1. amorphous In-Ga-Zn oxide (In:Ga:Zn = 3:1:2), Zn atom (bonded to 4 O at 1.94 to 2.10 Å), defect-free, quenched sample 7: HSE06 on r2SCAN geometries (remark: such values missed their lab check; a learned potential made the glass) ⁶⁷Zn C_Q 17.6 MHz